PBEsol ΔSCF on r²SCAN+rVV10 geometries predicts that a Cl atom (bonded to Si, and to Ru of the surface) of intact adsorbed SiH2Cl2 on Ru(0001), with a quarter layer of O in hcp hollows (2×2) (coverage 0.99 per nm²) (remark: its lab check passed, but had no case like this; at best metastable, as a reacted form is lower) has a Cl 2p3/2 BE (vs. EF, one-point calibration to experiment) of 199.90 eV.